[vdW-DF2] monoclinic KZn4(BO3)3 [P2/c]: lattice constant a = 7.058 Å, lattice constant b = 5.102 Å, lattice constant c = 12.790 Å, cell angle β = 93.38 degrees